amorphous InGaZnO4 (cooled at 3 K/ps), In atom (bonded to 6 O; 3.77 Å from the defect) at an O vacancy holding one H (charge +1; as H on metal; the missing O was bonded to 2 Ga and 1 Zn; nearest metals Ga at 1.8 Å, Ga at 2.0 Å, Zn at 2.7 Å, Zn at 2.9 Å and Zn at 3.2 Å); LAK on r2SCAN geometries (remark: such values missed their lab check, which had only other elements; a learned potential made the glass); C_Q (e²qQ/h) of ¹¹⁵In: -198 MHz
amorphous 2:1:1 indium-gallium-zinc oxide, In atom (bonded to 6 O at 2.07 to 2.45 Å), non-defective cell, melt-quench realization 6; LAK on r2SCAN geometries (remark: such values missed their lab check, which had only other elements; a learned potential made the glass; the sign means little, as η is near 1); C_Q (e²qQ/h) of ¹¹⁵In: 204 MHz
amorphous 10:1:1 indium-gallium-zinc oxide, In atom (bonded to 5 O; to 6 O without the defect; 2.33 Å from the defect) at an O vacancy holding one H (charge +1; as H on metal; the missing O was bonded to 4 In; nearest metals In at 2.1 Å, In at 2.2 Å, In at 2.3 Å, In at 2.6 Å and In at 3.5 Å); r²SCAN (remark: such values missed their lab check, which had only other elements; a learned potential made the glass); C_Q (e²qQ/h) of ¹¹⁵In: -193 MHz; η_Q: 0.68
In2O3 in the amorphous phase, In atom (bonded to 6 O; 3.44 Å from the defect) at interstitial H (charge -1; as H on metal; nearest metals In at 1.9 Å, In at 1.9 Å, In at 2.7 Å, In at 2.7 Å and In at 3.4 Å); r²SCAN (remark: such values missed their lab check, which had only other elements; a learned potential made the glass; usually not the lowest form at this charge; includes a lasting rearrangement of the glass); C_Q (e²qQ/h) of ¹¹⁵In: -145 MHz; η_Q: 0.75
amorphous In-Ga-Zn oxide (In:Ga:Zn = 4:2:3), In atom (bonded to 4 O at 2.03 to 2.15 Å), defect-free, quenched sample 6; LAK on r2SCAN geometries (remark: such values missed their lab check, which had only other elements; a learned potential made the glass); C_Q (e²qQ/h) of ¹¹⁵In: -221 MHz